First-principles data

bare Co(0001) surface, surface Co atom (bonded to 9 Co, and to Cl and Mo of the adsorbate; 0.1 Å above the adsorbate-free surface's top heavy atom; one of 2 alike) beside intact adsorbed MoOCl4, θ = 1.19 nm⁻² | r2SCAN+rVV10 (remark: at best metastable, as a reacted form is lower) | shortest bond length Co-Co 2.43 Å | longest bond length Co-Co 2.49 Å | bond length Co-Cl (to the adsorbate) 2.35 Å | bond length Co-Mo (to the adsorbate) 3.15 Å